cupric molybdate [P2₁/c], temperature: 150 / Boltzmann equation in r2SCAN+U / mean relative phonon linewidth at 150 K (BTE, r2SCAN+U): 2.44 % / proportion of κ_lat due to intermode phonon tunnelling at 150 K (Boltzmann transport, r²SCAN+U): 19.94 %